Calculated properties

YAs3O8 in Cm / LAK / hole mass (harmonic mean over directions): 2.338 m_e
FeCoPtNi in Pmmm, +1.8% shear strain between [001] and [010] / GGA-PBEsol / mean distance to the nearest neighbour: 2.542 Å / shortest distance from Ni to its first shell of neighbours: 2.542 Å / longest distance from Ni to its first shell of neighbours: 2.601 Å
CoAgSi2 in Pmn21 / PET-OMat-S (machine-learned potential) (remark: without LO-TO splitting) / top optical phonon: 430 cm⁻¹
CrAl3O6 in R3, at 6 GPa / SCAN / largest spin moment on one atom: 2.826 μB
ordered Ge0.75Si0.25 in R3m, ε_biax = -3% in the (10-10) plane, all other strains zero / Tersoff (force field) (remark: without LO-TO splitting) / top optical phonon: 468 cm⁻¹
LaPt2GePb in Pmm2 / PET-MAD-S 1.6 (machine-learned potential) / energy of formation: -0.79 eV per atom
HgZn3S4 in P3m1 / PET-MAD-S 1.6+D3(BJ) (machine-learned potential) / volume: 20.7 Å³ per atom
InNbO2 in R-3m / GGA-PBEsol / lattice constant a: 2.989 Å / lattice constant c: 22.11 Å / density: 6.980 g/cm³ / mean distance to the nearest neighbour: 2.328 Å
SrTiO3 in R3m, (11-20)-plane biaxial strain: +1.5% / rigid-ion Morse (force field) (remark: doubtful) / energy relative to the unstrained cell: 5.797 meV/atom / mean in-plane stress, positive in tension: 5.010 GPa
TaWSe4 in P-6m2 / GGA-PBE / density of states within about 0.2 eV of the Fermi level: 0.432 states/eV per atom
Y2Pd8GaAl in Cmmm / r²SCAN / density of states within about 0.4 eV of the Fermi level: 0.342 states/eV per atom
IrNiCu2Al4 in Pmmm / GGA-PBEsol / density of states within about 0.2 eV of the Fermi level: 0.336 states/eV per atom
Hf2TiO6 in P-3m1 / SevenNet-0 (machine-learned potential) / volume: 10.4 Å³ per atom
ScGaN2 in P4/mmm / PET-OMAD-S (machine-learned potential) / volume: 10.4 Å³ per atom
LiRuN in P63mc / GGA-PBEsol / lattice constant a: 3.162 Å / lattice constant c: 8.569 Å / density: 5.462 g/cm³ / mean distance to the nearest neighbour: 2.055 Å / shortest distance from Li to its first shell of neighbours: 2.400 Å / longest distance from Li to its first shell of neighbours: 2.400 Å
Ga3AlAs4 in Cm, +1% biaxial strain in the (001) plane, other dimensions held / GFN1-xTB (tight binding) / lowest optical phonon at the zone centre (negative if imaginary): 47.77 cm⁻¹